1. cinnabar-type cadmium telluride [P3121]: DFT-r2SCAN lattice constant a 4.561 Å, lattice constant c 10.47 Å, density 6.339 g/cm³, mean distance to the nearest neighbour 2.870 Å, shortest distance from Cd to its first shell of neighbours 2.870 Å, longest distance from Cd to its first shell of neighbours 2.873 Å [measured: CdTe (F-43m): density = 5.85 g/cm³ (300 K)]
2. Sb4O2S2TeSe [Cm]: r2SCAN+D3(BJ) lattice constant a 11.53 Å, lattice constant b 4.101 Å, lattice constant c 10.39 Å, density 5.496 g/cm³, mean distance to the nearest neighbour 2.328 Å, β of the conventional cell 103.7 °
3. Ti4N3 [Cmmm], -0.75% uniaxial strain parallel to [010]: DFT-r2SCAN lattice constant a 5.977 Å, lattice constant b 8.342 Å, lattice constant c 3.003 Å, density 5.178 g/cm³, mean distance to the nearest neighbour 2.067 Å, shortest distance from Ti to its first shell of neighbours 2.052 Å
4. ordered MgS0.6Se0.4 [Cm], ε_biax = +1.2% in the (001) plane: DFT-r2SCAN lattice constant a 13.72 Å, lattice constant b 4.133 Å, lattice constant c 9.982 Å, density 2.569 g/cm³, mean distance to the nearest neighbour 2.483 Å, shortest distance from Mg to its first shell of neighbours 2.460 Å